Simulation summary

interstitial hydrogen near the interface of SiO$_2$ with Si$_{0.75}$Ge$_{0.25}$(110) pseudomorphically strained to Si, 0.6 Å into the Si$_{0.75}$Ge$_{0.25}$ from interface 2, 2 Si neighbours at charge +1, 1 Si at charge -1 / HSE06 (remark: one site in one model; a metastable level; this method missed its lab check) / Fermi level position above the Si$_{0.75}$Ge$_{0.25}$ VBM where the stable charge state changes between +1 and 0 0.60 eV / conduction band minimum of Si$_{0.75}$Ge$_{0.25}$ minus the (+1/0) charge transition level 0.29 eV / thermodynamic charge-state transition energy (+1/0) measured from the valence band top of amorphous SiO$_2$ 4.47 eV / energy from the +1/0 transition level up to the amorphous SiO$_2$ CBM 3.00 eV / Fermi level position above the Si$_{0.75}$Ge$_{0.25}$ VBM where the stable charge state changes between 0 and -1 0.30 eV / conduction band minimum of Si$_{0.75}$Ge$_{0.25}$ minus the (0/-1) charge transition level 0.60 eV